{"formula": "PtFe4", "sg": "I4/m, no. 87", "case": "collinear up-up-down state", "xc": "DFT (r2SCAN)", "net spin moment [μB per atom]": 0.70}
{"formula": "Ti5Ag3", "sg": "P4/mmm", "xc": "DFT (r2SCAN)", "bulk modulus B [GPa]": 118}
{"formula": "Eu2H3I", "sg": "P-3m1, no. 164", "xc": "PBEsol+U", "net spin moment [μB per atom]": 2.33}
{"formula": "Cu2NiBa", "sg": "R-3m, no. 166", "xc": "PBEsol+DMFT", "long-time d-shell moment in the paramagnet (maximum over sites) [μ_B]": 0.121, "max. instantaneous d moment [μ_B]": 0.942, "quasiparticle mass enhancement factor m*/mb": 1.296}
{"formula": "MoTe2", "sg": "C2/m", "xc": "r2SCAN+rVV10", "density of states within about 0.2 eV of the Fermi energy [states/eV per atom]": 0.242, "Voigt–Reuss–Hill shear modulus [GPa]": 19.20, "aggregate Young's modulus Y (VRH) [GPa]": 49.37, "ν (Hill average)": 0.286}
{"formula": "LaIrGe2", "sg": "Cmcm", "xc": "PET-OMat-S (machine-learned potential)", "cell volume per atom [A^3/atom]": 21.3}
{"formula": "Cd3HgSe2Te2", "sg": "R3m, no. 160", "case": "-1% equibiaxial strain in (10-10)", "xc": "hybrid DFT (HSE06)", "ε⊥ (normal to the (10-10) plane) [%]": 0.990}
{"formula": "VTi3Li2O8", "sg": "P4332, no. 212", "xc": "DFT (PBEsol)", "remark": "not the ground state", "elastic modulus C44 [GPa]": 83.21, "largest atomic spin magnetic moment [μ_B]": 1.510, "ν (Hill average)": 0.281, "speed of sound (longitudinal, polycrystalline) [km s⁻¹]": 7.595, "polycrystalline shear wave velocity [km s⁻¹]": 4.189, "elastic Debye temperature θD [K]": 640.4}